4H-SiC [P63mc], N on C's site next to Si on C's site, 4H polytype, charge +1, on the C site with 4 Si at 1.89 Å and the C site with 4 Si at 1.88 to 1.90 Å; DFT-r2SCAN (remark: such values missed their lab check; the frozen core may make Si's shifts 10 to 20% too large); initial-state ΔBE(Si 2p) vs. defect-free crystal (single atom at r = 1.3 Å from defect center): 0.54 eV; initial-state ΔBE(Si 2p) vs. defect-free crystal (single atom at r = 1.6 Å from defect center): -2.40 eV; initial-state E_B(defective) − E_B(pristine) for Si 2p, averaged over 2 atoms 2.4 Å from the defect center: 1.11 eV; initial-state E_B(defective) − E_B(pristine) for Si 2p, averaged over 2 atoms 2.7 Å from the defect center: -0.22 eV; initial-state ΔBE(Si 2p) vs. defect-free crystal (single atom at r = 3.3 Å from defect center): 0.95 eV; initial-state ΔBE(Si 2p) vs. defect-free crystal (single atom at r = 3.6 Å from defect center): -0.25 eV